1. tetragonal yttrium monoaluminate (YAlO₃) (I4/mcm): revPBE (remark: doubtful) hole effective mass (harmonic mean over directions) 0.987 m₀
2. Bi3SbTe6 (R3m), -0.8% biaxial strain in the (0001) plane: PBE+D3 (remark: doubtful: the gap is so narrow that the bands may be inverted) hole effective mass (harmonic mean over directions) 0.063 m₀
3. trigonal CuBiNF (P3m1): rev-vdW-DF2 hole effective mass (harmonic mean over directions) 2.261 m₀
4. SnSiO4 (F-43m): mBJ (remark: doubtful) hole effective mass (harmonic mean over directions) 3.323 m₀
5. monoclinic B₂NP (C2/m): vdW-DF-cx hole effective mass (harmonic mean over directions) 0.585 m₀
6. tetragonal Pb₂TiSiO₆ (P4/mmm): vdW-DF-C09 hole effective mass (harmonic mean over directions) 0.400 m₀
7. trigonal ordered Ga₀.₅Al₀.₅As (P3m1), under 1.5 GPa pressure: PBE+D3(BJ) hole effective mass (harmonic mean over directions) 0.185 m₀
8. rhombohedral ordered In₀.₂₅Ga₀.₇₅P (R3m): PBE+D3(BJ) hole effective mass (harmonic mean over directions) 0.217 m₀
9. monoclinic ordered In₀.₇₅Al₀.₂₅N (Pm), biaxially strained by +3% in the (001) plane, cell otherwise fixed: LAK hole effective mass (harmonic mean over directions) 0.314 m₀
10. chalcopyrite magnesium silicon nitride (I4̄2d), uniaxial strain ε = +1% along [001]: SCAN (remark: doubtful: the differences between the cells may be largely numerical noise or rounding) hole effective mass (harmonic mean over directions) 1.496 m₀
11. orthorhombic ordered GaP₀.₅As₀.₅ (Pmn2₁), -1% isotropic strain within the (001) plane: PBEsol+D3 hole effective mass (harmonic mean over directions) 0.157 m₀
12. monoclinic zinc silicon nitride (ZnSiN₂) (P2₁/c), biaxially strained by -1.5% in the (001) plane, cell otherwise fixed: PBE+U (remark: doubtful) hole effective mass (harmonic mean over directions) 1.143 m₀
13. Zn2Hg2S3Se (Pmm2), +0.8% uniaxial strain along [100]: PBE (remark: doubtful: the gap is so narrow that the bands may be inverted) hole effective mass (harmonic mean over directions) 0.104 m₀
14. CsLuC2O6 (C2/c): r2SCAN (remark: doubtful) hole effective mass (harmonic mean over directions) 2.939 m₀
15. rhombohedral Ga₂LuAlO₆ (R3), uniaxial strain ε = +1% along [0001]: PBE hole effective mass (harmonic mean over directions) 2.147 m₀, strain energy per atom 0.614 meV atom⁻¹, uniaxial stress (+ tensile, − compressive) 2.150 GPa
16. monoclinic Hf₂Zr₂S₇Se (Cm): r2SCAN hole effective mass (harmonic mean over directions) 0.508 m₀
17. monoclinic Tl₂Y₂S₃O (Pm), +1% isotropic strain within the (001) plane: r²SCAN+rVV10 hole effective mass (harmonic mean over directions) 0.434 m₀
18. tetragonal ordered Sc₀.₅Al₀.₅N (P4/mmm), applied [100]–[001] shear of +4.5%: PBEsol hole effective mass (harmonic mean over directions) 0.301 m₀, strain energy per atom 12.67 meV atom⁻¹, tangential stress 9.094 GPa
19. monoclinic ordered Hf₀.₅Ti₀.₅O₂ (Pc): PBE (remark: doubtful) hole effective mass (harmonic mean over directions) 2.878 m₀
20. GeSnS3Se (P3m1), on the lattice of TiSnS3Se: PBE+D3(BJ) (remark: doubtful: the gap is so narrow that the bands may be inverted) hole effective mass (harmonic mean over directions) 0.710 m₀
21. hexagonal boron nitride, -2% isotropic strain within the (0001) plane: rVV10 (remark: doubtful) hole effective mass (harmonic mean over directions) 0.935 m₀
22. CaZn3O4 (I-42m), -0.5% uniaxial strain along [100]: PBEsol hole effective mass (harmonic mean over directions) 1.082 m₀, strain energy per atom 0.053 meV atom⁻¹, uniaxial stress (+ tensile, − compressive) -0.229 GPa
23. Ge5Si11 (Pm), +1% biaxial strain in the (001) plane: PBEsol hole effective mass (harmonic mean over directions) 0.180 m₀, strain energy per atom 2.629 meV atom⁻¹, average in-plane stress (σxx + σyy)/2 (tensile > 0) 1.980 GPa
24. K6ZnSe4 (P63mc), -0.75% biaxial strain in the (0001) plane: PBE hole effective mass (harmonic mean over directions) 1.114 m₀, strain energy per atom 0.489 meV atom⁻¹, average in-plane stress (σxx + σyy)/2 (tensile > 0) -0.286 GPa